Computed values

diamond cubic Si in Fd-3m, (In_{Si}–Fe_{i}) defect complex, charge +1, spin 2, about Cs symmetry, nucleus: Fe with 9 Si at 2.41 to 2.85 Å and 1 In at 2.77 Å, part of the defect and with the most spin by PBEsol on HSE06 geometries (remark: another electronic state than HSE06's; not a gapped ground state in this method) → net spin on the atom (in its Voronoi cell) 2.281 electrons